Calculations on monoclinic In$_6$N$_2$AsPSb$_2$ (space group #8) with SCAN+rVV10 (remark: doubtful: it includes the strain energy of another functional's geometry) yield an enthalpy of mixing ΔH$_{mix}$ from the P3m1 end members In$_3$NAsSb and In$_3$NPSb of 0.237 meV/atom.